We ran MS-PBEl on S replacing As in InAl3AsSb3 (P1) (1 in 4) and found that its ΔE_sub is 0.58 eV. We ran r²SCAN on K substituting for Cs in Cs2AsBr5 (I4mm) (1 in 8) and found that its ΔE_sub is 0.39 eV. When Bi replacing Ge (site 1 of 3) in Ba2MgAu3Ge4 (P-4m2) (1 in 16) is calculated with PET-MAD-S 1.6 (machine-learned potential), the ΔE_sub is 0.18 eV. We ran MACE-MPA-0 (machine-learned potential) on Ag replacing Fe (site 2 of 5) in Fe5Co2Ni (R3m) (1 in 20) and found that its ΔE_sub is 1.19 eV. When Ca substituting for Zn in wurtzite ZnS (P63mc) (1 in 18) is calculated with vdW-DF2, the ΔE_sub is -2.07 eV. When Si replacing Al in C38-type manganese aluminum germanide (1 in 8) is calculated with GGA-PBEsol, the ΔE_sub is 0.26 eV. When Sn replacing Ni in nickel trialuminide (NiAl3) (Pnma) (1 in 8) is calculated with AM05 (remark: doubtful: it includes the strain energy of another functional's geometry), the ΔE_sub is 3.59 eV. We ran rVV10 on Sb replacing Mo (site 2 of 2) in TiMo2TaSe8 (Pmm2) (1 in 8) and found that its ΔE_sub is 2.47 eV. When Ta substituting for Nb (4-fold site) in Nb3S (C2) (1 in 24) is calculated with r2SCAN+SOC (remark: doubtful: it includes the strain energy of another functional's geometry), the ΔE_sub is 0.38 eV. When P replacing Te (next to 1 Al) in LaAlTe2 (Pm) (1 in 12) is calculated with r²SCAN, the ΔE_sub is 0.86 eV. When Bi replacing Ag in RhAgF6 (R-3) (1 in 4) is calculated with r²SCAN, the ΔE_sub is -4.81 eV. We ran r²SCAN on Si replacing Al (next to 8 Al and 4 Zr) in ZrTi2Al5 (I4/mmm) (1 in 25) and found that its ΔE_sub is 0.18 eV. We ran DFT-LDA on Ir substituting for Zn (site 1 of 3) in alpha-Zn3P2 (P42/nmc) (1 in 24) (remark: doubtful: it includes the strain energy of another functional's geometry) and found that its ΔE_sub is 0.81 eV. When As replacing Nb in Nb3S4 (P63/m) (1 in 12) is calculated with MACE-MPA-0 (machine-learned potential), the ΔE_sub is 3.26 eV. We ran r²SCAN on W replacing U in Ba2UMnO6 (Fm-3m) (1 in 4) (remark: doubtful: it includes the strain energy of another functional's geometry) and found that its ΔE_sub is 3.02 eV. We ran GGA-PBEsol on Se substituting for S in KInS (Cmcm) (1 in 12) and found that its ΔE_sub is 0.20 eV. We ran r²SCAN on Ni replacing Co in Y4CoCu3 (Pmm2) (1 in 4) and found that its ΔE_sub is -0.88 eV. We ran GGA-PBEsol on Ag replacing Y in scheelite-type yttrium orthovanadate (1 in 4) and found that its ΔE_sub is 11.64 eV. When Bi substituting for Si in SiS2 (P21/c) (1 in 12) is calculated with r2SCAN+D4 (remark: doubtful: it includes the strain energy of another functional's geometry), the ΔE_sub is 2.83 eV. When Zn replacing Si in SrAl3Si (I4mm) (1 in 5) is calculated with optB88-vdW (remark: doubtful: it includes the strain energy of another functional's geometry), the ΔE_sub is -0.46 eV. We ran r2SCAN+SOC on B replacing C in Ti3TaC (C2/m) (1 in 6) (remark: doubtful: it includes the strain energy of another functional's geometry) and found that its ΔE_sub is 1.37 eV. We ran MACE-MPA-0 (machine-learned potential) on vanadium replacing Mo in a sheet of molybdenum ditelluride (MoTe2) (1 in 12) and found that its ΔE_sub is 0.20 eV. When Y replacing Zr in zirconium(IV) sulfide (ZrS2) (P63mc) (1 in 8) is calculated with rVV10 (remark: doubtful), the ΔE_sub is 0.35 eV. We ran DFT-LDA on Pt replacing Co (next to 7 Si) in Ru3Co5Si8 (R3) (1 in 10) (remark: doubtful: it includes the strain energy of another functional's geometry) and found that its ΔE_sub is 0.41 eV. We ran PET-OMat-S (machine-learned potential) on Se replacing Sb (site 2 of 2) in ordered ScAs0.25Sb0.75 (Cmmm) (1 in 12) and found that its ΔE_sub is -1.61 eV. We ran SOGGA11 on Pb replacing Ta in D022 TaPd3 (1 in 9) (remark: doubtful: it includes the strain energy of another functional's geometry) and found that its ΔE_sub is 1.01 eV. We ran HSE on Ta replacing Ca in Ca3AlO (Pm-3m) (1 in 24) (remark: doubtful: it includes the strain energy of another functional's geometry) and found that its ΔE_sub is 2.34 eV. When Au substituting for Mg in MgCdSSe (P4/mmm) (1 in 8) is calculated with r²SCAN (remark: doubtful: it includes the strain energy of another functional's geometry), the ΔE_sub is 4.12 eV. We ran HSE on Au replacing Cu in chalcopyrite copper gallium selenide (1 in 10) (remark: doubtful: it includes the strain energy of another functional's geometry) and found that its ΔE_sub is 0.90 eV. When Ta replacing Hf in 1T-hafnium ditelluride (P-3m1) (1 in 9) is calculated with rVV10, the ΔE_sub is 1.76 eV. When Ge substituting for Al in Sc3AlO (Pm-3m) (1 in 8) is calculated with r²SCAN, the ΔE_sub is -0.25 eV. We ran HSE on Ag substituting for Sn (3-fold site) in Sn2Ge4SeTe5 (P3m1) (1 in 6) (remark: doubtful: it includes the strain energy of another functional's geometry) and found that its ΔE_sub is 0.56 eV.